Task: estimate the TPSS result for Pt<sub>2</sub>CuAl [P2/m] ([001] axis strained uniaxially by +2%).
Answer: density of states N(E) averaged over approximately E<sub>F</sub> ± 0.2 eV 0.476 states/eV per atom and average v<sub>F</sub> 5.192 10⁵ m/s

Task: estimate the r2SCAN result for LaPtPdIn<sub>2</sub> [P4/nmm] (+2.25% [110]/[001] shear strain) (remark: doubtful: it relaxed to a cell whose proportions differ from the given one's by over 8%).
Answer: density of states N(E) averaged over approximately E<sub>F</sub> ± 0.2 eV 0.683 states/eV per atom, strain energy -0.505 meV per atom and shear stress 0.081 GPa